Simulation summary

| crystal | space group | case | functional | remark | computed band gap [eV] | measured |
|---|---|---|---|---|---|---|
| MgZn2Se3 | #119 | - | r2SCAN | - | 2.26 | - |
| Mg2SiO4 | #164 | (0001) biaxial strain, ε∥ = +1.5%, ε⊥ = 0 | HSE06 | - | 6.47 | unstrained Mg2SiO4 (forsterite, olivine, Pnma): band gap 8.8 eV (approximate) |
| Ba2AuSb | #225 | - | HSE06 | - | 0.99 | - |
| MgPb4Se5 | #12 | - | PBE0 | - | 1.61 | - |
| SiSn | #69 | - | r2SCAN+SOC | - | 0.00 | - |
| LuFCl2 | #15 | - | HSE06 | - | 6.42 | - |
| CaNbO3 | #161 | - | HSE06 | - | 0.00 | - |
| Na2ZrO3 | #15 | - | PBEsol+U | - | 3.78 | - |
| HfNbCr4 | #216 | (110)-plane biaxial strain: +1.5% | HSE06 | - | 0.00 | - |
| Sc2SeTe | #12 | - | TM | - | 0.00 | - |
| B19 TiPt | #51 | - | HSE06 | - | 0.00 | - |
| AgGaSe2 | P3m1 | - | HSE06 | - | 0.80 | AgGaSe2 (I-42d): band gap 1.8 eV |
| moganite (SiO2) | C2/c | +0.5% biaxial strain in the (010) plane | HSE06 | - | 7.73 | unstrained SiO2 (amorphous): band gap 8.9 eV (approximate) |
| BaGeTe2 | R-3m | - | HSE06 | - | 1.95 | - |
| Ga4Te3Se | P3m1 | +2.25% shear strain between [0001] and [11-20] | LDA | doubtful: the gap is so narrow that the bands may be crossed or inverted | 0.13 | - |
| TiAlCu2 | #129 | keeping the TiNiCu2 lattice | optPBE-vdW | - | 0.00 | - |